When a (110)-oriented surface of Ba2CaTeO6 [Fm-3m] (film 8.9 angstroms in thickness) is calculated with hybrid DFT (HSE06), the ionization energy is 6.33 eV. When a (11-20)-oriented surface of Hf2PtNiSi2 [R3m] (film 10.4 angstroms in thickness) is calculated with DFT-PBEsol, the ionization energy is 4.11 eV. When a (001)-oriented surface of IrPTe [Pbca] (film 6.1 angstroms in thickness) is calculated with DFT (LDA), the ionization energy is 5.15 eV. When a sheet of ZrTiS4 [P2/m] (2 layers) is calculated with BEEF-vdW, the ionization energy is 6.51 eV. When a neutral Se-on-S antisite (site 2 of 2) in a sheet of In8TeS2Se5 (32-atom cell) is calculated with DFT-PBEsol (remark: doubtful), the ionization energy is 5.72 eV. When a (11-20)-oriented surface of ordered Mg0.25Cd0.75S0.25Te0.75 [P3m1] (film 8.9 angstroms in thickness) is calculated with DFT-PBEsol, the ionization energy is 5.49 eV. We ran TASK on a two-dimensional structure of ordered Hf0.6Zr0.4SSe [Cm] (1L) and found that its ionization energy is 6.25 eV. When a sheet of ZrSn2PtSe8 [C2] (1 layer) is calculated with rVV10, the ionization energy is 5.93 eV. When a (100)-oriented surface of Hg2SiS4 [I-42m] (film 8.7 angstroms in thickness) is calculated with DFT (r2SCAN), the ionization energy is 6.48 eV. When a (100) film of Fr4OCl2 (about 14 Å thick (on the ordered crystal's own axes), with Rb for the outermost Fr) is calculated with DFT-PBEsol, the ionization energy is 2.19 eV. We ran HISS on a (111)-oriented surface of Cs2UBr6 (dicesium uranium hexabromide) [Fm-3m] (film 6.4 angstroms in thickness) and found that its ionization energy is 7.32 eV. We ran HLE17 on Te substituting for Se (site 1 of 2) in a sheet of Ge4SSe3 (8.33% Te) and found that its ionization energy is 5.61 eV. When a (100)-oriented surface of ordered Sc0.25In0.5Al0.25N [I-4] (film 12.0 angstroms in thickness) is calculated with hybrid DFT (HSE06), the ionization energy is 5.70 eV. When the (010) surface of MgGeN2 [P21/c] (9.8 Å film) is calculated with hybrid DFT (HSE06), the ionization energy is 6.18 eV. When a two-dimensional structure of TaMo3ReS10 is calculated with DFT-PBEsol, the ionization energy is 5.33 eV. We ran DFT (r2SCAN) on a (100)-oriented surface of PbO2 (plumbic oxide) [Pnma] (film 16.3 angstroms in thickness) and found that its ionization energy is 7.16 eV.